Simulation summary

In2NP (space group #156), P3m1 ordering, 50% unlike pairs; r2SCAN; total energy with respect to the P3m1 configuration with 25% unlike-atom pairs: 19.44 meV per atom
GaAlN2 (space group #156), P3m1 ordering, 12% unlike pairs; r2SCAN+D3(BJ) (remark: doubtful: it includes the strain energy of another functional's geometry); total energy with respect to the P3m1 configuration with 25% unlike-atom pairs: -0.640 meV per atom
Hg3Cd5S8 (space group #156), P3m1 ordering, 38% unlike pairs; HSE06 (remark: doubtful: it includes the strain energy of another functional's geometry); total energy with respect to the P3m1 configuration with 25% unlike-atom pairs: 0.253 meV per atom
BiSc2Sb (space group #156), P3m1 ordering, 12% unlike pairs; MACE-MPA-0 (machine-learned potential); total energy with respect to the P3m1 configuration with 25% unlike-atom pairs: -0.079 meV per atom